| Compound | Symmetry | Case | Theory | Remark | Result |
|---|---|---|---|---|---|
| Si vacancy near the Si<sub>3</sub>N<sub>4</sub>/Si(001) interface | - | 9.3 Å into the Si from interface 1, at a site bonded to 4 Si | HSE06 | one site in one model; a nearby site is lower; a lower state of another sort isn't counted; this method missed its lab check | U_eff (q = +1) 0.38 eV |
| amorphous 10:1:1 indium-gallium-zinc oxide | - | O atom (bonded to 3 In; 2.68 Å from the defect) at an O vacancy holding one H (charge -1; as H on metal; the missing O was bonded to 3 In and 1 Zn; nearest metals In at 2.1 Å, In at 2.1 Å, Zn at 2.2 Å, In at 2.6 Å and Zn at 3.7 Å) | r²SCAN | such values missed their lab check; a learned potential made the glass; it may ionize in a larger cell; metals trap two of the electrons, and in HSE06 such forms are almost never as stable as charge +1 | ¹⁷O C_Q 5.69 MHz; EFG tensor asymmetry 0.11 |
| the reaction SiH3Cl* → SiH2Cl* + H* on Ni-terminated δ-Ni2Si(100) (axes b < a < c) precovered with 5.7 Cl per nm² | - | 1.05 nm² cell | r2SCAN+rVV10//rev-vdW-DF2 | the same calculation in rev-vdW-DF2 missed its lab check on clean surfaces' barriers; the barrier may be too high, as the path starts above the reactants' lowest state | E<sub>a</sub>,rev (from separately adsorbed products) 0.65 eV; transition-state energy referenced to the vapour-phase reactant -1.35 eV; transition-state energy relative to that on the clean surface, both referenced to the gas phase 0.73 eV |
| amorphous gallium zinc oxide with an atomic Ga:Zn ratio of 5:1 | - | Zn atom (bonded to 4 O; 3.02 Å from the defect) at interstitial H (charge -1; as a hydroxyl; nearest metals Ga at 2.4 Å, Ga at 2.6 Å, Ga at 2.7 Å, Zn at 3.0 Å and Ga at 3.2 Å) | LAK on r2SCAN geometries | such values missed their lab check; a learned potential made the glass; metals trap two of the electrons | QCC C_Q for Zn-67 21.2 MHz |
| layer of H atoms adsorbed on the (010) surface of NiSi terminated by Ni and Si | - | b < a < c, 10.4 × 10¹⁴ cm⁻² H | RPBE on rescaled rev-vdW-DF2 geometries | the same calculation in rev-vdW-DF2 missed its lab check on pure metals | average H binding energy per atom relative to gas-phase ½ H<sub>2</sub>, negative when exothermic -0.24 eV |
| Ni substituting for Rh at the Σ3 (112)[1-10] symmetric tilt grain boundary in RhAl with the CsCl structure | - | Rh substitutional site, 1.4 Å off the boundary plane, 1 solute/0.87 nm² | r²SCAN | not checked against measurements | ΔE<sub>seg</sub> from a substitutional site in bulk RhAl (negative = attractive) -0.40 eV |
| GB diffusion of S in the Σ5 (310)[001] symmetric tilt GB of fcc Au | - | - | RPBE | the same calculation in r2SCAN missed its lab check | excess energy of S on a substitutional site over the most favorable S configuration there 0.00 eV; energy of the S–vacancy complex on Au sites above the most stable S configuration there 0.01 eV; relative energy of the S interstitial or interstitialcy, referenced to the most stable S state there 0.35 eV |
| cation-codoped polar orthorhombic ZrO<sub>2</sub> containing Si (3.12% of cation sites) and Sn (3.12% of cation sites) | - | zero external stress, single Zr<sub>30</sub>SiSnO<sub>64</sub> SQS cell, concerted ferroelectric switching via tetragonal geometry | r2SCAN+rVV10 | this method missed its lab check; the path passes a structure below both polar states; real films switch at far lower fields | intrinsic coercive field from the maximum slope of the switching path, forward 8.0 MV/cm; backward intrinsic coercive field (maximum-slope estimate from the switching path) 6.5 MV/cm |
| aluminum vacancy near the Al<sub>2</sub>O<sub>3</sub>/Al<sub>0.25</sub>Ga<sub>0.75</sub>N(0001) interface | - | depth 4.1 Å in Al<sub>0.25</sub>Ga<sub>0.75</sub>N, interface 2 = N-polar (000-1) Al<sub>0.25</sub>Ga<sub>0.75</sub>N meeting Al<sub>2</sub>O<sub>3</sub>, 4 N nearest neighbours | HSE06 | one site in one model; the defect moves or rebonds away from this site; not converged with the cell's size; this method missed its lab check | thermodynamic charge transition level ε(+4/+3) referenced to the Al<sub>0.25</sub>Ga<sub>0.75</sub>N valence band maximum 0.26 eV; thermodynamic transition level (+4/+3), energy below the conduction band edge of Al<sub>0.25</sub>Ga<sub>0.75</sub>N 3.45 eV; thermodynamic transition level ε(+4/+3) relative to the valence band maximum of amorphous Al<sub>2</sub>O<sub>3</sub> 1.30 eV; (+4/+3) charge transition level below the CBM of amorphous Al<sub>2</sub>O<sub>3</sub> 4.14 eV |
| amorphous ZrO2 | - | reaction Zr-O + HBr → Zr-Br + H-O of one molecule with one Zr-O bond, at one 1.94 Å bond picked for a low transition state, with the attacked Zr bonded to 6 O, and the leaving O to 2 Zr at an angle of 150° to the bond, in the product | r2SCAN+rVV10 | a learned potential made the glass; other bonds change too; the molecule falls apart with no barrier; the attacked bond doesn't fully break | Zr–O distance for the scissile bond (attacked to departing atom) 2.05 angstrom; interatomic distance from the attacked Zr center to the Br of the reacting molecule 3.12 angstrom; r(Br_mol···H_transferred) 3.76 angstrom; distance between the leaving-group oxygen and the transferring hydrogen 1.00 angstrom |
| elementary step HCOOH* → HCO* + OH* on Mo(110) at an O precoverage of 6.2 nm⁻² | - | lateral cell area: 1.12 nm² | harmonic transition-state theory on rev-vdW-DF2 | this method missed its lab check on clean surfaces' barriers; the layer rearranges into a higher form than its reference, and a lower one may exist | log₁₀ of the forward rate constant k<sub>f</sub> (s⁻¹) at 200 °C 10.1; log₁₀ of the forward rate constant k<sub>f</sub> (s⁻¹) at 300 °C 10.7; log₁₀ of the forward rate constant k<sub>f</sub> (s⁻¹) at 400 °C 11.1; common logarithm of the rate constant of the back reaction in s⁻¹ per site, at 300 °C and unit coverages -1.4 |
| an As vacancy near the interface of Al2O3 on cation-terminated In0.5Ga0.5As(001) | - | 4.9 Å into the In0.5Ga0.5As from interface 1, the upper cation-terminated (001) face of In0.5Ga0.5As against Al2O3, at a site bonded to 2 Ga + 2 In | HSE06 | one site in one model; one charge is only metastable; includes a wider rearrangement of the stack; this method missed its lab check | thermodynamic transition level ε(-1/-2) relative to the valence band maximum of amorphous Al<sub>2</sub>O<sub>3</sub> 3.56 eV; (-1/-2) charge transition level below the CBM of amorphous Al<sub>2</sub>O<sub>3</sub> 1.88 eV |
| hexagonal niobium disilicide (NbSi<sub>2</sub>) | P6<sub>2</sub>22 | C40 phase, under uniaxial tensile stress along [10-10] | r²SCAN | not checked against measurements | critical engineering strain ε<sub>c</sub> at peak tensile stress 15 % |
| reaction Ni(CH2CHCH2)(Cp)* → Ni(CH2CHCH2)* + (Cp)* on Si-terminated NiSi2(111) precovered with 5.2 H per nm² | - | lateral cell area: 1.15 nm² | harmonic transition-state theory on rev-vdW-DF2 | this method missed its lab check on clean surfaces' barriers; DFT didn't follow the whole path; may be too fast, as any rise to the separated fragments isn't counted | log₁₀ of the forward rate constant k<sub>f</sub> (s⁻¹) at 200 °C 8.4; log₁₀ of the forward rate constant k<sub>f</sub> (s⁻¹) at 300 °C 9.4; log₁₀ of the forward rate constant k<sub>f</sub> (s⁻¹) at 400 °C 10.1; log10 γ (reaction probability per gas-phase collision with the surface, no blocking by the layer, 300 °C) 0.0 |
| alpha-Al2O3 | R-3c | Ga on Al's site, charge -2, Ga relaxed off the site | PBEsol (partly with r2SCAN force constants) + T-matrix | not checked against measurements; the defect's scattering is probably a little low; a charged defect's resonance can depend on the cell's size | lowest resonant phonon-scattering frequency, sharp or broad, from the scattering phase shifts 3.1 THz |
| Si(001)-(2×1)-Br surface | - | neutral Sn atom on Si's site, lateral cell area of 2.36 nm² | HSE06-D3(BJ)//r2SCAN+rVV10 | r2SCAN+rVV10 missed its lab check | sixth-layer segregation energy, referenced to the ninth layer, negative if favourable -0.01 eV |